Computed values

tetragonal Pt5InBi (P4/mmm), neutral Va_Pt (10-fold site), 28-site supercell by WC → density of states within about 0.4 eV of the Fermi energy 0.419 states/eV per atom
Pd3AuSn6 (R-3m), (11-20) surface, 8.8 Å film by PBEsol (remark: doubtful) → density of states within about 0.2 eV of the Fermi energy 0.449 states/eV per atom
Ag2SbBS4 (Pmn21), neutral B-on-S antisite (site 1 of 3), 32-atom cell by PBEsol → total spin magnetic moment of the cell 0.924 Bohr magnetons, largest single-site spin moment (m_max) 0.103 Bohr magnetons
marcasite-type RuN2, Zn_Ru, sublattice concentration 1/8 by HSE06 (remark: doubtful: it includes the strain energy of another functional's geometry) → substitution energy 0.54 eV
trigonal Na2TiF6 (P-31m), neutral Li_i, vs. pure elements, 27 atoms/cell by SOGGA (remark: doubtful: it includes the strain energy of another functional's geometry) → formation energy E_f -1.47 eV
monoclinic Mo4SSe6Te (Pm), neutral Va_Mo (site 3 of 4), vs. pure elements, 24 atoms/cell by HSE06+D3(BJ) (remark: doubtful: it includes the strain energy of another functional's geometry) → formation energy E_f 5.27 eV
trigonal Nb2CN (P3m1), neutral H_i, 32-site supercell by PBEsol → density of states within about 0.4 eV of the Fermi energy 0.367 states/eV per atom
Sc6Pd4CuAg (I4/mmm) by PBEsol → E_form -0.68 eV atom⁻¹
tetragonal RuCoAl2 (P4mm), Au_Co (site 3 of 3), sublattice concentration 1/12 by MVS → density of states within about 0.4 eV of the Fermi energy 0.569 states/eV per atom
tetragonal YCo2P2 (P4/nmm) by PBEsol (remark: without LO-TO splitting) → highest Γ-point phonon frequency 423 1/cm
(10-10) trigonal In2Sn7 surface (P-31m), 19.7 Å thick layer by PBEsol → E_surf 0.51 J/m2
(010) monoclinic SrCuInSe3 surface (P21/m), 4.0 Å thick layer by r2SCAN → E_surf 0.34 J/m2
hexagonal ScNi6Ge4 (P-6m2), In_Ge (9-fold site), sublattice concentration 1/12 by HSE06 (remark: doubtful: the average over energy may be far from the value at the Fermi level itself, and can even change the other way) → density of states within about 0.4 eV of the Fermi energy 0.354 states/eV per atom
monoclinic Rh3Al4 (C2/m) by r2SCAN → cell parameter a 7.255 Å, unit cell dimension b 4.186 Å, unit-cell edge length c 7.150 Å, density 6.771 g cm⁻³, mean nearest-neighbor separation 2.514 Å, Rh–neighbour distance averaged over the 11 closest atoms 2.665 Å
(11-20) rhombohedral AgCu3 surface (R-3m), 4.0 Å thick layer by BEEF-vdW (remark: doubtful: it includes the strain energy of another functional's geometry) → E_surf 1.13 J/m2
ScHfZn2, (110) slab, thickness ≈ 9 Å, Ag substituted for the outermost Hf by PBEsol → WF 3.82 eV